First-principles data

## Se₆TiTl₃U₂ (C2/m)
r2SCAN+rVV10 results
theoretical whole band gap of the insulating spin: 1.75 eV

## Nb₂O₁₂P₃ (C2/c)
DFT-r2SCAN results
theoretical whole band gap of the insulating spin: 4.07 eV

## NbO₃₃Ta₁₂ (C2)
DFT-r2SCAN results
theoretical whole band gap of the insulating spin: 3.27 eV

## K2CrPuS4 (P2/m)
DFT-r2SCAN results
theoretical whole band gap of the insulating spin: 2.74 eV

## BaCuVS3 (Cmcm)
DFT-r2SCAN results
theoretical whole band gap of the insulating spin: 1.31 eV

## Ruddlesden–Popper LaMn₂O₇Sr₂
r2SCAN+U results
theoretical whole band gap of the insulating spin: 3.25 eV

## KSrCu2Cl6 (P-1)
r2SCAN+rVV10 results
theoretical whole band gap of the insulating spin: 4.34 eV

## GeO₄Rh (I4₁md)
DFT-r2SCAN results
theoretical whole band gap of the insulating spin: 1.95 eV

## Na3Fe2Br8 (C2/m)
r2SCAN+U+rVV10 results
theoretical whole band gap of the insulating spin: 4.43 eV

## Mn3O4F2 (P-1)
r2SCAN+U results
theoretical whole band gap of the insulating spin: 3.17 eV

## Br₆CrCu₂ (C2/c)
r2SCAN+U+rVV10 results
theoretical whole band gap of the insulating spin: 3.16 eV

## F₃Pu₂Te (C2/m)
DFT-r2SCAN results
theoretical whole band gap of the insulating spin: 3.04 eV

## Ba₂O₄Pa (Pbam)
DFT-r2SCAN results
theoretical whole band gap of the insulating spin: 3.98 eV

## Ir₄La₃Sn₄ (I4̄3m)
DFT-r2SCAN results
theoretical whole band gap of the insulating spin: 0.16 eV

## CoMgNiO₄ (Imma)
r2SCAN+U results
theoretical whole band gap of the insulating spin: 2.43 eV

## CoGaRhS₄ (P4₁22)
DFT-r2SCAN results
theoretical whole band gap of the insulating spin: 0.76 eV